{"formula": "Ru-for-Al substitution at the Σ11 (113) symmetric [1-10] tilt GB in Al3Sc (L1_2)", "case": "ground-state solute position, one solute per 1.11 nm² of boundary", "xc": "r²SCAN", "shortest Ru–Al interatomic distance involving the solute [Å]": 2.68, "shortest Ru–Sc interatomic distance involving the solute [Å]": 2.90, "net atomic charge of the Ru solute (Bader) [e]": -2.55, "atomic volume of the Ru solute (Voronoi) [Å^3]": 16.8}